Computed values

Formula & Space group & Case & Functional & Theoretical VBM–CBM gap [eV] \\
\hline
(10$\bar{1}$0) GaLaPd$_{2}$ surface & #194 & film 11.4 angstroms in thickness & vdW-DF3-opt1 & 0.00 \\
Al$_{5}$Cu$_{2}$Ni$_{2}$Ru & #123 & - & HSE06 & 0.00 \\
Pd3Se4 & C2/m & (001) surface, 11.1 Å film & HSE06 & 0.00 \\
Pb3S2I2 & C2/m & (001) surface, 16.2 Å film & HISS+SOC & 1.87 \\